Computed values

Crystal  Case  Method  Work function [eV]
NiFe4  thin (100)-oriented layer, slab thickness ca. 12 Å, Miller indices {211} referred to the underlying cubic lattice  PBEsol  4.25
GaAu  thin (001)-oriented layer, ~9 Å thick, outermost Ga replaced by La  PBEsol  3.66